With HSE06 hybrid DFT, we obtain for the La-Mg-Ag compound LaMgAg [P-62m] (r²SCAN geometry) a resistivity–mean free path product for transport along a, constant-λ approximation of 22.1 ×10⁻¹⁶ Ω m², a product of bulk resistivity and electron mean free path for current along c, with constant mean free path of 10.5 ×10⁻¹⁶ Ω m² and a resistivity-mean free path product ρλ in the constant-λ approximation (from the orientationally averaged conductivity) of 16.1 ×10⁻¹⁶ Ω m².

Calculations on ruthenium (Ru) with r2SCAN (VASP) (remark: not checked against measurements) yield a resistivity–mean free path product for transport along a, constant-λ approximation of 5.17 ×10⁻¹⁶ Ω m², a product of bulk resistivity and electron mean free path for current along c, with constant mean free path of 3.83 ×10⁻¹⁶ Ω m² and a product of bulk resistivity and electron mean free path, averaged over current directions, with constant mean free path of 4.63 ×10⁻¹⁶ Ω m².

With r2SCAN + spin-orbit coupling, we obtain for HfVP [Pnma] (r2SCAN structure, axes b < a < c) a resistivity–mean free path product for transport along a, constant-λ approximation of 20.9 ×10⁻¹⁶ Ω m², a (ρ₀λ)_b, constant mean free path of 29.3 ×10⁻¹⁶ Ω m², a product of bulk resistivity and electron mean free path for current along c, with constant mean free path of 22.4 ×10⁻¹⁶ Ω m² and a resistivity-mean free path product ρλ in the constant-λ approximation (from the orientationally averaged conductivity) of 23.7 ×10⁻¹⁶ Ω m².

Calculations on TaNi2TeSe [Pnma] (r2SCAN structure, axes b < a < c) with DFT (PBEsol) (remark: without dispersion, so weakly bound layers or chains may lie too far apart) yield a resistivity–mean free path product for transport along a, constant-λ approximation of 13.2 ×10⁻¹⁶ Ω m², a (ρ₀λ)_b, constant mean free path of 16.3 ×10⁻¹⁶ Ω m², a product of bulk resistivity and electron mean free path for current along c, with constant mean free path of 392 ×10⁻¹⁶ Ω m² and a resistivity-mean free path product ρλ in the constant-λ approximation (from the orientationally averaged conductivity) of 21.5 ×10⁻¹⁶ Ω m².

Calculations on YMgIn [P-62m] (r2SCAN structure) with r2SCAN + spin-orbit coupling yield a resistivity–mean free path product for transport along a, constant-λ approximation of 134 ×10⁻¹⁶ Ω m², a product of bulk resistivity and electron mean free path for current along c, with constant mean free path of 51.6 ×10⁻¹⁶ Ω m² and a resistivity-mean free path product ρλ in the constant-λ approximation (from the orientationally averaged conductivity) of 87.3 ×10⁻¹⁶ Ω m².

Calculations on Sn4As3 [R-3m] (r2SCAN structure) with r2SCAN + spin-orbit coupling (remark: without dispersion, so weakly bound layers or chains may lie too far apart) yield a resistivity–mean free path product for transport along a, constant-λ approximation of 16.3 ×10⁻¹⁶ Ω m², a product of bulk resistivity and electron mean free path for current along c, with constant mean free path of 30.0 ×10⁻¹⁶ Ω m² and a resistivity-mean free path product ρλ in the constant-λ approximation (from the orientationally averaged conductivity) of 19.2 ×10⁻¹⁶ Ω m².

Calculations on the lanthanum palladium antimonide LaPdSb [P63/mmc] (r²SCAN geometry) with DFT (PBEsol) (remark: without dispersion, so weakly bound layers or chains may lie too far apart) yield a resistivity–mean free path product for transport along a, constant-λ approximation of 85.8 ×10⁻¹⁶ Ω m², a product of bulk resistivity and electron mean free path for current along c, with constant mean free path of 191 ×10⁻¹⁶ Ω m² and a resistivity-mean free path product ρλ in the constant-λ approximation (from the orientationally averaged conductivity) of 105 ×10⁻¹⁶ Ω m².

With HSE06 hybrid DFT, we obtain for WAlB [Cmcm] (remark: not checked against measurements) a resistivity–mean free path product for transport along a, constant-λ approximation of 14.6 ×10⁻¹⁶ Ω m², a (ρ₀λ)_b, constant mean free path of 65.8 ×10⁻¹⁶ Ω m², a product of bulk resistivity and electron mean free path for current along c, with constant mean free path of 25.0 ×10⁻¹⁶ Ω m² and a product of bulk resistivity and electron mean free path, averaged over current directions, with constant mean free path of 24.3 ×10⁻¹⁶ Ω m².

With HSE06 hybrid DFT, we obtain for the Sr-Pd-In compound SrPdIn2 [Cmcm] (crystal structure from r2SCAN, cell edges a, c, b in order of increasing length) a resistivity–mean free path product for transport along a, constant-λ approximation of 20.2 ×10⁻¹⁶ Ω m², a (ρ₀λ)_b, constant mean free path of 21.9 ×10⁻¹⁶ Ω m², a product of bulk resistivity and electron mean free path for current along c, with constant mean free path of 14.9 ×10⁻¹⁶ Ω m² and a resistivity-mean free path product ρλ in the constant-λ approximation (from the orientationally averaged conductivity) of 18.5 ×10⁻¹⁶ Ω m².

Calculations on the Li-Ag-Al compound LiAg2Al [Fm-3m] (r²SCAN geometry) with r2SCAN meta-GGA yield a product of bulk resistivity and electron mean free path, ρ₀λ, for constant mean free path of 8.76 ×10⁻¹⁶ Ω m².

With LAK, we obtain for the Pd-In compound Pd3In [Pm-3m] (remark: not checked against measurements) a product of bulk resistivity and electron mean free path, ρ₀λ, for constant mean free path of 10.4 ×10⁻¹⁶ Ω m².

With LAK, we obtain for half-Heusler MgNiSb [F-43m] (remark: not checked against measurements) a product of bulk resistivity and electron mean free path, ρ₀λ, for constant mean free path of 10.5 ×10⁻¹⁶ Ω m².

With DFT (PBEsol), we obtain for L12 ScPd3 (remark: not checked against measurements) a product of bulk resistivity and electron mean free path, ρ₀λ, for constant mean free path of 11.2 ×10⁻¹⁶ Ω m².

Calculations on skutterudite LaRu4Sb12 (r²SCAN geometry) with LAK yield a product of bulk resistivity and electron mean free path, ρ₀λ, for constant mean free path of 38.0 ×10⁻¹⁶ Ω m².

Calculations on the lanthanum ruthenium germanide La2Ru3Ge5 [Ibam] (r2SCAN-optimized geometry with lattice parameters c < a < b) with DFT (PBEsol) yield a resistivity–mean free path product for transport along a, constant-λ approximation of 69.7 ×10⁻¹⁶ Ω m², a (ρ₀λ)_b, constant mean free path of 119 ×10⁻¹⁶ Ω m², a product of bulk resistivity and electron mean free path for current along c, with constant mean free path of 53.9 ×10⁻¹⁶ Ω m² and a resistivity-mean free path product ρλ in the constant-λ approximation (from the orientationally averaged conductivity) of 72.6 ×10⁻¹⁶ Ω m².

With HSE06 hybrid DFT, we obtain for the Sc-Au-Sn compound Sc2Au2Sn [P4/mbm] (r²SCAN geometry) a resistivity–mean free path product for transport along a, constant-λ approximation of 46.6 ×10⁻¹⁶ Ω m², a product of bulk resistivity and electron mean free path for current along c, with constant mean free path of 8.69 ×10⁻¹⁶ Ω m² and a resistivity-mean free path product ρλ in the constant-λ approximation (from the orientationally averaged conductivity) of 19.0 ×10⁻¹⁶ Ω m².

With LAK, we obtain for SrPd2As2 [I4/mmm] (r2SCAN structure) a resistivity–mean free path product for transport along a, constant-λ approximation of 17.4 ×10⁻¹⁶ Ω m², a product of bulk resistivity and electron mean free path for current along c, with constant mean free path of 11.5 ×10⁻¹⁶ Ω m² and a resistivity-mean free path product ρλ in the constant-λ approximation (from the orientationally averaged conductivity) of 14.9 ×10⁻¹⁶ Ω m².

With DFT (PBEsol), we obtain for alpha-ThSi2-type LaGe2 [I41/amd] (r2SCAN structure) a resistivity–mean free path product for transport along a, constant-λ approximation of 20.7 ×10⁻¹⁶ Ω m², a product of bulk resistivity and electron mean free path for current along c, with constant mean free path of 16.2 ×10⁻¹⁶ Ω m² and a resistivity-mean free path product ρλ in the constant-λ approximation (from the orientationally averaged conductivity) of 18.9 ×10⁻¹⁶ Ω m².

With LAK, we obtain for the calcium rhodium silicide CaRh2Si2 [I4/mmm] (r²SCAN geometry) a resistivity–mean free path product for transport along a, constant-λ approximation of 19.1 ×10⁻¹⁶ Ω m², a product of bulk resistivity and electron mean free path for current along c, with constant mean free path of 13.1 ×10⁻¹⁶ Ω m² and a resistivity-mean free path product ρλ in the constant-λ approximation (from the orientationally averaged conductivity) of 16.6 ×10⁻¹⁶ Ω m².

Calculations on Zr2Al [I4/mcm] with r2SCAN + spin-orbit coupling (remark: not checked against measurements) yield a resistivity–mean free path product for transport along a, constant-λ approximation of 15.5 ×10⁻¹⁶ Ω m², a product of bulk resistivity and electron mean free path for current along c, with constant mean free path of 9.70 ×10⁻¹⁶ Ω m² and a product of bulk resistivity and electron mean free path, averaged over current directions, with constant mean free path of 12.9 ×10⁻¹⁶ Ω m².

With r2SCAN meta-GGA, we obtain for NaCl-type tin monophosphide (r²SCAN geometry) a product of bulk resistivity and electron mean free path, ρ₀λ, for constant mean free path of 9.18 ×10⁻¹⁶ Ω m².

With RPBE, we obtain for aluminum diboride (AlB2) [P6/mmm] (remark: not checked against measurements) a resistivity–mean free path product for transport along a, constant-λ approximation of 10.9 ×10⁻¹⁶ Ω m², a product of bulk resistivity and electron mean free path for current along c, with constant mean free path of 6.71 ×10⁻¹⁶ Ω m² and a product of bulk resistivity and electron mean free path, averaged over current directions, with constant mean free path of 9.00 ×10⁻¹⁶ Ω m².

With r2SCAN + spin-orbit coupling, we obtain for the Mg-In compound Mg3In [P63/mmc] (r²SCAN geometry) a resistivity–mean free path product for transport along a, constant-λ approximation of 10.8 ×10⁻¹⁶ Ω m², a product of bulk resistivity and electron mean free path for current along c, with constant mean free path of 10.4 ×10⁻¹⁶ Ω m² and a resistivity-mean free path product ρλ in the constant-λ approximation (from the orientationally averaged conductivity) of 10.7 ×10⁻¹⁶ Ω m².

Calculations on the Li-Cu-Sn compound Li2CuSn2 [I41/amd] (r²SCAN geometry) with HSE06 hybrid DFT yield a resistivity–mean free path product for transport along a, constant-λ approximation of 16.4 ×10⁻¹⁶ Ω m², a product of bulk resistivity and electron mean free path for current along c, with constant mean free path of 21.5 ×10⁻¹⁶ Ω m² and a resistivity-mean free path product ρλ in the constant-λ approximation (from the orientationally averaged conductivity) of 17.8 ×10⁻¹⁶ Ω m².